SevenNet-l3i5 (machine-learned potential) run on Ti4PdHg in P4/mmm finished: Hill shear modulus = 25.20 GPa, Young's modulus (Voigt–Reuss–Hill average) = 71.01 GPa, C11 = 152.4 GPa, C12 = 113.7 GPa, C13 = 126.5 GPa, C33 = 134.7 GPa
PET-OMAD-S (machine-learned potential) run on Ti2Ag2InGa in P-6m2 (remark: without LO-TO splitting) finished: ω_max(Γ) = 221 cm^-1